crystal; symmetry; system; method; remark; result
BaNiO2; No. 63; -; a photovoltaic cell's simulation (drift-diffusion, with HSE06's gap and AMSET on r2SCAN+U's bands); -; "cell efficiency under the lamp 0.741 %; fill factor under the lamp 77 %; short-circuit current per watt under the lamp 7 mA/W; open-circuit voltage under the lamp 1.47 V"
BaP3; No. 12; -; r²SCAN; -; "density 3.82 g/cm³; energy above competing phases -33 meV/atom; cohesive energy 3.89 eV/atom"
LaNiGe3; I4mm; -; r²SCAN; -; volume 18.8 Å³ per atom
FeInF6; No. 148; (01-12) slab; r2SCAN+U; -; surface energy 0.70 J/m²
monoclinic wolframite scandium orthoniobate; -; -; AFQMC on cohesion (against r2SCAN); -; correction by AFQMC to the cohesive energy 0.03 eV per atom
Sr3VO6; No. 2; -; r²SCAN; -; "shear modulus 30 GPa; Young's modulus 82 GPa"
Sc2CdH2; No. 139; -; r²SCAN; -; "shear modulus 53 GPa; Young's modulus 130 GPa"
YNiSi; No. 62; -; r²SCAN; -; bulk modulus 116 GPa
TmCuMo2O8; No. 15; -; r²SCAN; 4f moments left out; magnetic moment 0.00 μB per atom
PaV3O6; No. 146; (0001) slab; r2SCAN+rVV10; may be polar; surface energy 1.70 J/m²
Cs2LiVO4; Cmc21; -; r²SCAN; -; "density 4.25 g/cm³; energy above competing phases -28 meV/atom; cohesive energy 4.82 eV/atom"
Zr3CuO; Cmcm; -; the RPA on the bulk modulus (on r2SCAN's orbitals); -; bulk modulus by the RPA 153.7 GPa
AgCuI2; No. 122; -; r2SCAN+rVV10; -; "shear modulus 8 GPa; Young's modulus 23 GPa"
Fe3Co4Si; I4/mmm; (100) surface; r²SCAN; -; work function 4.87 eV
InGeSe3; P-31m; -; r2SCAN+rVV10; -; "density 5.50 g/cm³; energy above competing phases -41 meV/atom; cohesive energy 3.48 eV/atom"
CaIn3; No. 221; (211) slab; r²SCAN; -; surface energy 0.65 J/m²